Simulation summary

With DFT-LDA, we obtain for MoW3Se8 (space group P-6m2, hexagonal) a volume per atom of 21.8 Å3/atom.
Calculations on La2PtCuC (space group P4/mmm, tetragonal) with r2SCAN meta-GGA yield a DOS within ~0.2 eV of E_F of 0.724 states/eV per atom, an intraband plasma frequency ω_p (isotropic average) of 4.476 eV, an intraband plasma energy for polarisation parallel to the basal plane of 3.839 eV, a ħω_p,c of 5.533 eV, a ρ_0λ averaged over transport directions of 12.09 10⁻¹⁶ Ω m² and a (ρλ)_ab of 16.32 10⁻¹⁶ Ω m².
With r2SCAN meta-GGA, we obtain for Mg3ZnO4 (space group Cmmm, orthorhombic) (+2.4% biaxial strain in the (001) plane) a lattice constant a of 6.102 Å, a b-axis length of 8.633 Å, a cell parameter along the c axis of 2.950 Å, a density of 4.323 g/cm3, a nearest-neighbor distance averaged over all atoms of 2.117 Å and a shortest Mg–neighbor distance in the first coordination shell of 2.100 Å.
Calculations on Ag2AsPN4 (space group I-4, tetragonal) with r2SCAN meta-GGA yield a density of 6.598 g/cm3, a nearest-neighbor distance averaged over all atoms of 1.849 Å, a lattice constant a of 4.967 Å, a cell parameter along the c axis of 7.706 Å, an average distance between P and its 4 nearest neighbours of 1.648 Å and an average distance between As and its 4 nearest neighbours of 1.791 Å.
Calculations on HgP2 (space group P63/mmc, hexagonal) (at 8 GPa) with rVV10 yield a volume per atom of 19.5 Å3/atom.
With DFT (PBEsol), we obtain for Li3MoSe3F3 (space group R3, rhombohedral) a volume per atom of 16.3 Å3/atom.
With OFR2, we obtain for Mg3TlN (space group Pm-3m) a volume per atom of 16.3 Å3/atom.
Calculations on ScPt2Zn (space group P4/mmm) with PBEsol+SOC yield a volume per atom of 15.6 Å3/atom.
Calculations on MgHg2S3 (space group Cc, monoclinic) (+1.2% uniaxial strain along [010]) with B3PW91 yield a calculated lowest direct band-gap energy E_dir of 1.876 eV.
Calculations on Ta6Mn4CoPd (space group I4/mmm, tetragonal) with WC yield a net spin moment of 0.13 Bohr magnetons per atom.
Calculations on Ba2CoAgC (space group P4/mmm) with DFT (PBEsol) (remark: without LO-TO splitting) yield a highest-frequency Γ mode without LO–TO splitting of 685 1/cm.
Calculations on RuGa2 (space group Fddd, orthorhombic) (at 3 GPa) with r2SCAN meta-GGA yield a lowest optical-branch frequency at the BZ center (negative for an imaginary mode) of 83.05 1/cm.
Calculations on InGaB2N4 (space group I-42m, tetragonal) (+1.6% uniaxial strain along [001]) with DFT (PBEsol) yield an E(ε) − E(0) of 2.400 meV/atom and a σ (uniaxial, tension positive) of 5.599 GPa.
With DFT (PBEsol), we obtain for AgInTe2O8 (space group C2/m) a volume per atom of 16.0 Å3/atom.
Calculations on 2H-tantalum disulfide (+3% biaxial strain in the (0001) plane, other dimensions held) with rVV10 yield a lowest optical-branch frequency at the BZ center (negative for an imaginary mode) of 23.13 1/cm.
Calculations on Ca2MgO3 (space group P-3m1, trigonal) with LDA+U yield a volume per atom of 11.7 Å3/atom.
Calculations on SrPt3Tl2 (space group P6/mmm) with rSCAN yield a volume per atom of 21.8 Å3/atom.
Calculations on TaWPt6 (space group P-6m2, hexagonal) with mBEEF yield an E_form of -0.53 eV/atom.
Calculations on MgAl2B6 (space group R-3m, rhombohedral) with HSE12 yield a calculated bandgap energy of 0.00 eV.
With DFT (PBEsol), we obtain for MgScZr (space group P3m1, trigonal) a (ρλ)_ab of 13.07 10⁻¹⁶ Ω m², a ρ × λ parallel to the c axis of 20.20 10⁻¹⁶ Ω m², a Poisson's ratio (Hill) of 0.291, a longitudinal sound speed in the polycrystalline material of 5.029 km/s, a transverse acoustic velocity v_T in polycrystalline form of 2.729 km/s and a Debye temperature (elastic) of 319.5 K.
Calculations on YRhC2 (space group Amm2, orthorhombic) (-2% uniaxial strain along [010]) with DFT (PBEsol) yield a volume per atom of 12.9 Å3/atom.
With DFT (PBEsol), we obtain for BaLa3Al8 (space group P3m1, trigonal) a volume per atom of 22.5 Å3/atom.
With MACE-MPA-0 (machine-learned potential), we obtain for PtNi3O6 (space group R3) an elastic constant C44 of 65.35 GPa, a Poisson's ratio (Hill) of 0.314, a longitudinal sound speed in the polycrystalline material of 5.512 km/s, a transverse acoustic velocity v_T in polycrystalline form of 2.873 km/s and a Debye temperature (elastic) of 440.1 K.
Calculations on TiPdAu (space group I4mm, tetragonal) (-1% biaxial strain in the (110) plane) with r2SCAN meta-GGA (remark: without LO-TO splitting) yield a highest-frequency Γ mode without LO–TO splitting of 223 1/cm.
With HISS, we obtain for Ga2Al3P4As (space group Imm2, orthorhombic) (+1.2% biaxial strain in the (010) plane) a calculated lowest direct band-gap energy E_dir of 2.519 eV.
With r2SCAN meta-GGA, we obtain for Sr2Pb (space group Fm-3m, cubic) a K_0 of 25 GPa.
With HSE06 hybrid DFT, we obtain for La4HfZr3Ge4 (space group C2/m, monoclinic) a DOS within ~0.4 eV of E_F of 1.032 states/eV per atom and a ΔE_mix vs. I4/mmm LaZrGe and I4/mmm LaHfGe of -0.137 meV/atom.
Calculations on Y4HfZrP6 (space group Cmmm, orthorhombic) with r2SCAN meta-GGA yield an E_form of -1.72 eV/atom.
Calculations on YInCu (space group I4mm, tetragonal) with PET-OMAD-S (machine-learned potential) yield a lowest optical-branch frequency at the BZ center (negative for an imaginary mode) of 109.1 1/cm.
Calculations on LaPtSbO6 (space group P312, trigonal) (-1.6% biaxial strain in the (0001) plane) with r2SCAN meta-GGA yield a lattice strain Δd/d_0 of the (0001) planes of 2.005 %.
With GW (G0W0@HSE06), we obtain for scheelite-type yttrium arsenate a calculated bandgap energy of 7.49 eV.
With DFT (PBEsol), we obtain for platinum a resistivity ρ at 300 K of 7.7 μΩ-cm. Experimentally, it has a resistivity of 9.83 μΩ cm (annealed).